ScMg [No. 129]
functional: r2SCAN meta-GGA
magnetization: 0.12 T
spin polarization at the Fermi level: -33 %

Na₂NbF₆ [No. 136]
functional: r2SCAN meta-GGA
magnetization: 0.091 T

SrRuO₃ [No. 15]
functional: r2SCAN meta-GGA
magnetization: 0.059 T
spin polarization at the Fermi level: -68 %
expt.: SrRuO3 (orthorhombic, Pnma): saturation magnetisation = 0.25 T (0 K)

ScMn3C2 [Amm2]
functional: r2SCAN meta-GGA
magnetization: 1.13 T
spin polarization at the Fermi level: -10 %

Ta6Cr5Mn [Immm]
functional: r2SCAN meta-GGA
magnetization: 0.26 T
spin polarization at the Fermi level: -63 %

NbS₂ [No. 187]
functional: r2SCAN+rVV10
magnetization: 0.16 T
spin polarization at the Fermi level: -72 %

CsZnVP6O18 [P1]
functional: r2SCAN+U
magnetization: 0.058 T

Sr₈ZnSn₂ [No. 12]
functional: r2SCAN meta-GGA
magnetization: 0.049 T
spin polarization at the Fermi level: 65 %

La2Zn2In [Cmmm]
functional: r2SCAN meta-GGA
magnetization: 0.063 T
spin polarization at the Fermi level: 1 %

Tl₂CuCoF₆ [No. 139]
functional: r2SCAN+U
magnetization: 0.17 T

La₇OsBr₁₂ [No. 148]
functional: r2SCAN+rVV10
magnetization: 0.017 T

MnCrTeO6 [C2/c]
functional: r2SCAN+U
magnetization: 0.85 T